triclinic C₈H₁₀N₄NiO₆S₂ in P-1, No. 2 by r²SCAN+rVV10 => rms displacement at 298 K (O, a) 0.141 Å, rms displacement at 298 K (O, b) 0.137 Å, rms displacement at 298 K (O, c) 0.112 Å, rms displacement at 298 K (N, a) 0.119 Å, rms displacement at 298 K (N, b) 0.120 Å, rms displacement at 298 K (N, c) 0.096 Å
monoclinic AgBi₂Se₃Cl in P2₁/m, No. 11 by r²SCAN+rVV10 => rms displacement at 298 K (Ag, a) 0.161 Å, rms displacement at 298 K (Ag, b) 0.152 Å, rms displacement at 298 K (Ag, c) 0.161 Å, rms displacement at 298 K (Bi, a) 0.128 Å, rms displacement at 298 K (Bi, b) 0.111 Å, rms displacement at 298 K (Bi, c) 0.122 Å